First-principles data

At the DFT (r2SCAN) level, an O atom (bonded to 1 In and 2 Zn; 3.83 Å from the defect) at interstitial H (charge +1; as a hydroxyl; nearest metals Zn at 2.4 Å, Ga at 2.6 Å, Ga at 2.6 Å, In at 3.1 Å and Zn at 3.2 Å) in InGaZnO₄ in a low-density amorphous state at 5.53 g/cm³ (remark: not checked against measurements; a learned potential made the glass; without the cell's charged background, about 0.2 eV higher per unit of positive charge; with the core hole its sign may differ) shows an initial-state chemical shift of the O 1s binding energy from its mean in the defect-free film of 0.06 eV and an O 1s binding energy shift without final-state effects, relative to the same atom in the absence of the defect of 0.00 eV.